Simulation summary

| crystal | theory | sheet resistance R_sq [Ω/sq] | activated dopant concentration at the surface [10¹⁹ cm⁻³] |
|---|---|---|---|
| layer of silicon 20 nm thick, doped with 7×10²⁰ cm⁻³ phosphorus on a substrate with 1×10¹⁸ cm⁻³ indium and annealed at 1250 °C for 0.0033 s | VASP (LDA) | 200 | 43.1 |